monoclinic HfO2 (P21/c), Ca on Hf's site next to interstitial H, charge 0, spin 1/2, about C1 symmetry, nucleus: Hf with 7 O at 2.07 to 2.16 Å, 2.07 Å from the atom with the most spin
functional: DD-PBE0 on HSE06 geometries
remark: this charge is never the stable one; the isotropic part lacks core polarization
¹⁷⁷Hf isotropic hyperfine parameter a_iso: -22.2 MHz
dipolar ¹⁷⁷Hf hyperfine coupling constant T (A∥ = a_iso + 2T): 0.82 MHz